Computed values

ZrScPS (space group R3m); DFT (r2SCAN); D_calc: 4.51 g/cm³; energy above the convex hull of competing phases: 66 meV/atom; atomisation energy per atom: 5.79 eV/atom; density of states at the Fermi level: 0.45 per eV per atom
glaserite-type V2LuK3O8; DFT (r2SCAN); D_calc: 3.89 g/cm³; energy above the convex hull of competing phases: -37 meV/atom; atomisation energy per atom: 5.58 eV/atom
TiCs2N2 (space group Ibam); r2SCAN+rVV10; D_calc: 4.66 g/cm³; atomisation energy per atom: 4.05 eV/atom
Pb3(BO3)F3 (space group P1); DFT (r2SCAN); D_calc: 6.91 g/cm³; atomisation energy per atom: 4.73 eV/atom
SbSeBr (antimony selenide bromide) (space group P3m1); r2SCAN+rVV10; D_calc: 5.21 g/cm³; energy above the convex hull of competing phases: 44 meV/atom; atomisation energy per atom: 2.78 eV/atom [experiment: SbSeBr (Pnma): density 5.57 g/cm³ (298 K, X-ray)]
AcTeBr (space group P4/nmm); r2SCAN+rVV10; D_calc: 7.29 g/cm³; energy above the convex hull of competing phases: 19 meV/atom; atomisation energy per atom: 4.76 eV/atom
CaC2 (space group Immm); r2SCAN+rVV10; D_calc: 3.40 g/cm³; energy above the convex hull of competing phases: 324 meV/atom; atomisation energy per atom: 5.80 eV/atom; density of states at the Fermi level: 0.24 per eV per atom [experiment: CaC2 (C11 tetragonal, I4/mmm): density 2.22 g/cm³]
Tl2Pb2O3 (space group I213); r2SCAN+rVV10; D_calc: 8.82 g/cm³; energy above the convex hull of competing phases: 80 meV/atom; atomisation energy per atom: 3.72 eV/atom
CdWAs2 (space group P-6m2); DFT (r2SCAN); D_calc: 8.71 g/cm³; energy above the convex hull of competing phases: 182 meV/atom; atomisation energy per atom: 3.64 eV/atom; density of states at the Fermi level: 0.53 per eV per atom
SnKAs (space group P63mc); r2SCAN+rVV10; D_calc: 4.11 g/cm³; energy above the convex hull of competing phases: 24 meV/atom; atomisation energy per atom: 2.96 eV/atom
GaInTl2Te4 (space group I-42m); r2SCAN+rVV10; D_calc: 7.21 g/cm³; energy above the convex hull of competing phases: 3 meV/atom; atomisation energy per atom: 3.01 eV/atom
NaSbTe2 (space group I41/amd); r2SCAN+rVV10; D_calc: 5.49 g/cm³; atomisation energy per atom: 2.74 eV/atom; density of states at the Fermi level: 0.05 per eV per atom [experiment: NaSbTe2 (cubic, Fm-3m): density 5.24 g/cm³ (calculated from lattice parameters; quenched, metastable)]